Q: What does ωB97M-V/SMD//B3LYP-D4 give for the intermediate in the aqueous cleavage of the Zn-Te bond of Zn(OH)(H2O)2-TeH (a cluster model of ZnTe) by HCl (3 further explicit waters, etchant at 1 mol/L, its parts already together, a path on which the metal first binds the new group; at this point: with the bond whole and a new group other than water on the metal)?
A: The Zn(central)–Te(leaving) Wiberg index is 0.41, the IAO atomic charge at the Zn centre is 1.39 e, the IAO charge on the leaving Te is -0.63 e and the WBI of the newly formed Zn–Cl bond is 0.22.